Calculations on BiPbNi3S2 [#166] with DFT-r2SCAN yield a crystal density of 8.81 g/cc, an energy relative to competing phases of 39 meV per atom, an E_coh per atom of 3.89 eV atom⁻¹ and a DOS at the Fermi level of 0.27 per eV per atom.
With r2SCAN+rVV10, we obtain for ZnBa2GeSi2 [#44] a crystal density of 5.00 g/cc, an energy relative to competing phases of 13 meV per atom, an E_coh per atom of 3.85 eV atom⁻¹ and a DOS at the Fermi level of 0.30 per eV per atom.